DFT results

crystal  space group  system  functional  density of states within about 0.4 eV of the Fermi level [states/eV per atom]
La₃RhAg₂In₃  No. 157  Zn substituting for In, 1 out of 9  r²SCAN  0.833